Simulation summary

Na2Ni3P2O10H2 (space group C2/m, monoclinic)
functional: r2SCAN+U
remark: without LO-TO splitting
highest Γ-point phonon frequency: 3499 cm-1